Computed values

Calculations on the a-HfO2/crystalline Zr3AlN4 interface, with 7 O/nm² at the interface with r²SCAN (remark: a learned potential made the glass) yield a vacuum work function of the separated metal slab of 5.136 eV.
Calculations on the a-HfO2/V3Al interface with r²SCAN (remark: a learned potential made the glass) yield a vacuum work function of the separated metal slab of 3.989 eV and an unrelaxed work of separation of 2.564 J/m².